DFT results

| Compound | Symmetry | Method | Remark | Highest-frequency Γ mode without LO–TO splitting [1/cm] |
|---|---|---|---|---|
| BaPbRu$_{2}$O$_{6}$ | P4/mmm | MACE-MPA-0 (machine-learned potential) | without LO-TO splitting | 591 |
| Al$_{2}$Ti | Fm$\bar{3}$m | PBE | without LO-TO splitting | 316 |